Calculated properties

cobalt digermanide(100) (space group C2/m), 7.2-Å-thick slab by SOGGA => N(E) within ~0.2 eV of EF 0.565 states/eV per atom
NbGaF₆ (space group R-3), substitutional vanadium on the Nb site, 1 in every 4 substituted by DFT (PBEsol) => a 6.188 Å, lattice parameter c 15.44 Å, ⟨d⟩ from the doped site to its 6 NNs 1.787 Å, volume change per atom -4.196 %
Hf₃RuCu₂ (space group P4/mmm) by DFT (PBEsol) => cell volume per atom 16 Å³ per atom
Al₂SSe₂ (space group Imm2), neutral vacancy on the S sublattice, 45-atom supercell by HSE06 hybrid DFT => average outward displacement of the defect's nearest neighbors -0.332 Å, greatest distance moved by any host atom 0.445 Å
FeCo4Ga3 (space group R-3m) by r2SCAN meta-GGA => N(E) within ~0.4 eV of EF 0.541 states/eV per atom, spin polarization around the Fermi energy -11.31 %, highest spin moment of any atom 3.013 Bohr magnetons
CoNi₂Cu₅ (space group R3m) by PET-OMat-S (machine-learned potential) => ΔHf 0.0 eV atom⁻¹
ZrCo3Ni3Ge6 (space group P31m), neutral Co vacancy, 39-atom cell by r2SCAN+rVV10 => N(E) within ~0.4 eV of EF 0.612 states/eV per atom
AuCu₃Al₂(001) (space group I4₁/amd), 5.7-Å-thick slab by BLYP (remark: doubtful: it includes the strain energy of another functional's geometry) => surface energy per unit area 1.1 J/m²
molybdenum tetrabromide (space group C2/m), neutral vacancy on the Br sublattice (site 2 of 3), 30-atom supercell by DFT-LDA (remark: doubtful: the moment doesn't fit the electron count, so bands are partly filled on this k-mesh) => total magnetic moment per cell 2.256 Bohr magnetons, highest spin moment of any atom 0.386 Bohr magnetons
IrRh4 (space group I4/m), (110) surface, 12.7 Å film by r2SCAN+D3(BJ)-ATM => surface energy per unit area 3.1 J/m²
A15 niobium-germanium, substitutional Li on the Ge site, 6.25% Li doping by r2SCAN meta-GGA => a 5.147 Å, ⟨d⟩ from the doped site to its 12 NNs 2.923 Å, volume change per atom 0.005 %
CuMoO4-III (space group P-1) by M06-SX (remark: not the ground state) => computed largest eigenvalue gap in the neighborhood of the Fermi level 3.371 eV, computed HOMO-LUMO energy gap ΔEHL 3.371 eV, highest spin moment of any atom 0.785 Bohr magnetons
BaGa2Ge2 (space group P-3m1) by r2SCAN+D3(BJ) (remark: doubtful: it includes the strain energy of another functional's geometry) => ΔHf -0.4 eV atom⁻¹
HfNbWC3 (space group P3m1) by DFT (PBEsol) => lowest zone-center optical phonon frequency (negative if imaginary) 100.8 cm^-1
Ga₃AlP₃As(010) (space group Pmm2), 9.7-Å-thick slab by WC => computed smallest valence-to-conduction band gap at the same k-point 1.367 eV
2H-tantalum diselenide (space group P6₃/mmc), substitutional As on the Ta site, 1 in every 8 substituted by rVV10 => substitution energy 3.1 eV